PBEsol+D3(BJ) run on SnSiC2 (space group P-4m2) finished: energy of mixing from SnC and SiC in the F-43m structure = 95.60 meV/atom
LAK run on SnSi3C4 (space group P-43m, no. 215) finished: energy of mixing from SnC and SiC in the F-43m structure = 123.2 meV/atom